Simulation summary

## W2B3 in Imm2
PET-OMAD-S (machine-learned potential) results
VRH shear modulus G: 189.5 GPa
aggregate Young's modulus Y (VRH): 472.1 GPa
polycrystalline Poisson's ratio ν (Hill average): 0.246
longitudinal wave velocity of the polycrystalline aggregate: 6.389 km/s
shear sound speed (polycrystalline): 3.710 km/s
elastic Debye temperature θD: 575.6 K